Computed values

We ran DFT-r2SCAN on Ga$_{3}$Ru$_{2}$Sr (P6/mmm, no. 191) and found that its density of states within about 0.2 eV of the Fermi energy is 0.644 states/eV per atom, its directionally averaged bare plasma frequency is 3.964 eV, its intraband plasma frequency ω$_{p}$ (E ∥ ab) is 2.740 eV, its Drude ħω_p (c-axis component) is 5.667 eV, its direction-averaged ρλ is 16.71 10⁻¹⁶ Ω m² and its c-axis resistivity scaling figure of merit (ρ$_{0λ}$) is 9.513 10⁻¹⁶ Ω m².